First-principles data

Compound  Space group  Case  Functional  Result
Cu3Ni3Sn2  Pm  (010) in-plane biaxial strain of -2.4%  PBEsol+DMFT  largest lasting moment of a d shell in the paramagnet 0.065 μB; largest instantaneous moment of a d shell 0.947 μB; mass enhancement of the quasiparticles 1.238
CsPdO6Cl  P312  -  PBEsol+DMFT  largest lasting moment of a d shell in the paramagnet 0.000 μB; largest instantaneous moment of a d shell 1.118 μB